Simulation summary

Vacancy-mediated Be diffusion in orthorhombic RhSi in Pnma (on Si's site, paired with a vacancy of Si, axes b < a < c) was studied in PBEsol on r²SCAN geometries (remark: not checked against measurements), where its solute-vacancy binding energy (positive if they attract) equals 0.02 eV.